| Compound | Space group | System | Theory | Electron work function [eV] |
|---|---|---|---|---|
| RhAu3Cu4 | C2/m | (100) surface, 6.0 Å film | HSE06 | 4.83 |
| Y3PSe2 | P-3m1 | (11-20) surface, 8.0 Å film | rev-vdW-DF2 | 3.34 |
| Ag₄Zn₅Al | P4/mmm, No. 123 | (110) facet, 3.9 Å film | LDA | 4.59 |
| CaGa₄ | I4/mmm, No. 139 | (100) facet, 8.6 Å film | GGA-PBEsol | 4.02 |
| MgAgBi | - | thin (110)-oriented layer, about 12 Å thick | optB88-vdW | 4.04 |
| NbPt₆Ni₂ | - | thin (100)-oriented layer, about 11 Å thick (on the ordered crystal's own axes), with Pd for the outermost Pt | HSE06 | 4.94 |
| Hf₅In₃ | - | thin (110)-oriented layer, about 11 Å thick ({100} on the underlying cubic axes), with Sn for the outermost In | GGA-PBEsol | 4.00 |
| IrPdZnSn | I4̄m2, No. 119 | (100) facet, 10.3 Å film | GGA-PBEsol | 4.63 |
| Cu₂Sb₂S₅ | - | 2D sheet | r²SCAN | 5.98 |
| Cd₂HgO₃ | R3̄m, No. 166 | (101̄0) facet, 4.9 Å film | HSE06 | 5.20 |
| IrPt₂Sn₄ | R3̄m, No. 166 | (112̄0) facet, 10.6 Å film | r²SCAN | 4.67 |
| Ba₄Zn₂In | R3̄m, No. 166 | (0001) facet, 9.3 Å film | r2SCAN+SOC | 2.19 |